Crystal & Case & Method & Remark & Ta 4f7/2 BE (vs. E_F, one-point calibration to experiment) [eV] & Ta 4f7/2 relative binding energy (substrate line set to zero) [eV] \\
\hline
bare (110)-oriented tantalum surface & surface Ta atom (bonded to H and 10 Ta, and to C of the adsorbate; level with the adsorbate-free surface's top heavy atom; one of 2 alike) beside the adsorbed product of the step GaMe3 → GaMe2* + Me*, adsorbate coverage of 0.81 per nm² & RPBE ΔSCF on r2SCAN+rVV10 geometries & its lab check passed, but had no case like this; the product may have lower forms & 21.88 & 0.31 \\